| Crystal | System | Theory | Remark | Result |
|---|---|---|---|---|
| pristine TiN (100) facet | I atom (bonded to Ti of the surface) of the adsorbed product of the step SiH2I2 → SiH2I* + I*, adsorbed at an areal density of 0.86/nm² | r2SCAN ΔSCF on r2SCAN+rVV10 geometries | not checked against measurements; the program warned about the relaxation's electronic state; the product may have lower forms | core-level I 3d5/2 binding-energy shift (relative to I bonded to Si in gaseous SiH2I2, after adding the adsorbate-free surface's work function) -4.93 eV; initial-state part of the I 3d5/2 shift (relative to I bonded to Si in gaseous SiH2I2, after adding the adsorbate-free surface's work function) -2.72 eV; final-state (screening) part of the I 3d5/2 shift (relative to I bonded to Si in gaseous SiH2I2, after adding the adsorbate-free surface's work function) -2.21 eV |
| hydroxylated monoclinic ZrO2(-111), with 4.5 bridging OH per nm² | I atom (bonded to Hf, and to Zr of the surface; accepting an H bond from O; one of 2 alike) of intact adsorbed HfI4, coverage 0.75 per nm² | r2SCAN ΔSCF on r2SCAN+rVV10 geometries | not checked against measurements; a bond of the surface opens | core-level I 3d5/2 binding-energy shift (relative to I bonded to Hf in gaseous HfI4) -2.32 eV; initial-state part of the I 3d5/2 shift (relative to I bonded to Hf in gaseous HfI4) -1.23 eV; final-state (screening) part of the I 3d5/2 shift (relative to I bonded to Hf in gaseous HfI4) -1.09 eV |